{"formula": "triclinic Mg2HfSn3I14", "sg": "P1", "xc": "HSE06", "theoretical least direct gap [eV]": 2.56, "density [g/cm³]": 4.31}
{"formula": "rhombohedral Na2Li2Zn3S5", "sg": "R3m", "xc": "r2SCAN", "density [g/cm³]": 3.13, "energy above competing phases [meV/atom]": 11, "cohesive energy [eV/atom]": 3.24}
{"formula": "Mo5InB5", "sg": "Cmmm", "case": "(010) surface", "xc": "the study of adsorption in HSE06 (starting from r²SCAN's structures)", "adsorption energy of O by HSE06 [eV]": 1.31}
{"formula": "triclinic Al3VO6 (100)", "sg": "P-1", "xc": "r²SCAN+U", "surface energy [J/m2]": 1.7}
{"formula": "tetragonal PbHf7Zr8O32 (111)", "sg": "I-42m", "xc": "r2SCAN", "surface energy [J/m2]": 1.3}
{"formula": "tetragonal Cd5Sn3Ge2N10", "sg": "I-4", "xc": "the study of doping limits (r²SCAN, against HSE06's band edges)", "p-type doping limit above the valence-band top [eV]": 1.46, "n-type doping limit below the conduction-band bottom [eV]": -1.97}
{"formula": "orthorhombic La2ThSiTe3 (110)", "sg": "P212121", "xc": "r2SCAN", "remark": "on (110), next to La and Si", "energy of H2's fragments side by side in r2SCAN [eV]": -0.88}
{"formula": "orthorhombic SrMgTe2", "sg": "Pnma", "xc": "r²SCAN+rVV10", "volume [Å³/atom]": 32}
{"formula": "YGG garnet (100)", "xc": "r2SCAN", "surface energy [J/m2]": 1.7}
{"formula": "LaY3Hf2Ta2N10", "sg": "P1", "xc": "r2SCAN", "volume [Å³/atom]": 15}
{"formula": "cubic Be26GeS27", "sg": "F-43m", "xc": "r2SCAN", "density [g/cm³]": 2.42, "energy above competing phases [meV/atom]": 51, "cohesive energy [eV/atom]": 4.51}
{"formula": "Sr3(AsO4)2", "sg": "R-3m", "xc": "HSE06", "theoretical least direct gap [eV]": 6.21, "theoretical band gap with spin-orbit coupling [eV]": 6.14}
{"formula": "orthorhombic LiZn2BS4", "sg": "Pmc21", "xc": "r2SCAN", "bulk modulus [GPa]": 74}
{"formula": "rhombohedral RbNi2AlO6", "sg": "R-3", "xc": "r²SCAN+U", "net magnetic moment [μB/atom]": 0.0}
{"formula": "monoclinic Hg2ZnTe3", "sg": "Cc", "xc": "r²SCAN+rVV10", "volume [Å³/atom]": 32}
{"formula": "rhombohedral SiPCl", "sg": "R3m", "xc": "r²SCAN+rVV10", "shear modulus [GPa]": 19, "Young's modulus [GPa]": 48}